{"formula": "Pb2Cd2SnSe5", "sg": "R-3m", "case": "(100) surface, 10.7 Å film", "xc": "HSE06", "CBM depth below vacuum [eV]": 4.04}
{"formula": "Rb2NaRhF6", "sg": "Fm-3m", "case": "(110) surface, 6.0 Å film", "xc": "PBEsol", "ionization potential (IP) [eV]": 4.78}
{"formula": "1T-stannic sulfide", "xc": "r2SCAN+rVV10", "unit cell dimension a [angstrom]": 3.661, "c lattice constant [angstrom]": 5.965, "expt.": "a = 3.646, c = 5.88 Å (CdI2 type)"}
{"formula": "Cd4Zn2Se5Te", "sg": "Cm", "case": "neutral interstitial hydrogen atom, 36-atom cell, from the pure elements", "xc": "SevenNet-l3i5 (machine-learned potential)", "formation enthalpy [eV]": 0.92}
{"formula": "MnAl (manganese aluminum)", "sg": "Pm-3m", "case": "substitutional hafnium impurity at the manganese site, 1 in 16", "xc": "r²SCAN", "remark": "doubtful", "net μ_spin per cell [μB]": 49.93}
{"formula": "CaAl4", "sg": "Fmmm", "xc": "MS-PBEl", "mean density of states in a window of roughly ±0.4 eV centred on EF [states/eV per atom]": 0.324}
{"formula": "Mg3In2Ga", "sg": "Cmmm", "xc": "r²SCAN", "formation enthalpy [eV per atom]": -0.12}
{"formula": "Pb3SnSe3Te", "sg": "Amm2", "case": "neutral antisite lead on the tin sublattice, 32-atom cell, from the pure elements", "xc": "PBEsol", "formation enthalpy [eV]": -0.17}
{"formula": "Ti5In4Al", "sg": "P4/mmm", "xc": "SevenNet-l3i5 (machine-learned potential)", "volume [Å3/atom]": 18.4}
{"formula": "corundum-type diindium trioxide", "case": "(0001) face, 7.3 Å film", "xc": "HSE06", "calculated bandgap [eV]": 3.02, "expt.": "bulk In2O3 (corundum type, R-3c): band gap = 3.0 eV (approximate)"}
{"formula": "beta-lithium alanate", "xc": "PBEsol", "calculated smallest direct gap [eV]": 3.598}
{"formula": "CaZnPH", "sg": "P6_3mc", "case": "(11-20) face, 7.9 Å film", "xc": "HSE06", "CBM depth below vacuum [eV]": 2.35}
{"formula": "Na2CrO4 (sodium chromate(VI))", "sg": "I-42m", "xc": "PBEsol", "remark": "without LO-TO splitting", "highest Γ-point phonon frequency [cm^-1]": 912}
{"formula": "Mo2O3 (dimolybdenum trioxide)", "sg": "R-3c", "xc": "r²SCAN", "unit cell dimension a [angstrom]": 4.651, "c lattice constant [angstrom]": 16.82, "ρ_calc [g/cc]": 7.584, "mean distance to the closest neighbouring atom [angstrom]": 2.051, "mean interatomic distance between molybdenum and its 6 nearest neighbouring atoms [angstrom]": 2.091}
{"formula": "Si2GeN4", "sg": "P2_1/m", "case": "(010) face, 5.9 Å film", "xc": "HSE06", "calculated bandgap [eV]": 2.91}
{"formula": "Mg6LaCu2", "sg": "P4/mmm", "xc": "HSE06", "mean density of states in a window of roughly ±0.4 eV centred on EF [states/eV per atom]": 0.453}
{"formula": "MgLa2GeO6", "sg": "R-3", "case": "neutral lanthanum vacancy, 30-atom cell", "xc": "HSE06", "calculated widest gap in the density of states around EF [eV]": 4.402, "calculated occupied-unoccupied gap [eV]": 0.368, "net μ_spin per cell [μB]": 3, "largest atomic spin magnetic moment [μB]": 0.634}
{"formula": "PtAsN", "sg": "P213", "xc": "PBEsol", "hole effective mass (harmonic mean over directions) [m0]": 0.402, "ΔE_mix vs. Pa-3 PtN2 and Pa-3 PtAs2 [meV/atom]": 139.3}
{"formula": "SrAu3Sn2", "sg": "C2/m", "case": "(001) face, 13.2 Å film", "xc": "LDA", "remark": "doubtful: it includes the strain energy of another functional's geometry", "surface energy [J/m²]": 0.95}
{"formula": "BeZnSnGeP4", "sg": "I-4", "xc": "HSE12s", "hole effective mass (harmonic mean over directions) [m0]": 0.242, "ΔE_mix vs. I-4 Be2SnGeP4 and I-4 Zn2SnGeP4 [meV/atom]": 22.33}
{"formula": "Hf3Zr3In8", "sg": "Amm2", "xc": "PBEsol", "mean density of states in a window of roughly ±0.4 eV centred on EF [states/eV per atom]": 0.651, "ΔE_mix vs. P4/mbm Hf3In4 and P4/mbm Zr3In4 [meV/atom]": -11.65}
{"formula": "Hf3Se4Te2", "sg": "C2/m", "case": "freestanding sheet, 2 layers", "xc": "HSE06+D3", "ionization potential (IP) [eV]": 5.36}
{"formula": "NbRh5Si", "sg": "P4/mmm", "case": "substitutional gold impurity at the rhodium site (11-fold site), 1 in 20", "xc": "PBEsol", "mean density of states in a window of roughly ±0.4 eV centred on EF [states/eV per atom]": 0.694}
{"formula": "MoSi2-type Au2Al", "case": "substitutional molybdenum impurity at the aluminum site, 1 in 9", "xc": "MGGAC", "remark": "doubtful", "net μ_spin per cell [μB]": 1.314}